Simulation summary

crystal; system; method; remark; greatest recoil energy of any of the slab's Si atoms [eV]; greatest recoil energy of any of the slab's O atoms [eV]; greatest recoil energy of any of the slab's C atoms [eV]; greatest recoil energy of any of the slab's H atoms [eV]
α-cristobalite SiO2(101) with 4.9 OCH3 per nm²; one impact of a neutral 25 eV Ar atom, 0° incidence, aim 0.1 Å from the highest Si atom, line of flight 1.24 Å from H at +1.9 Å and 1.33 Å from C at +0.8 Å relative to the top, T_slab = 0 K; r2SCAN molecular dynamics; "the total energy wasn't well conserved; one trajectory, not a mean"; 1.95; 6.69; 3.13; 1.09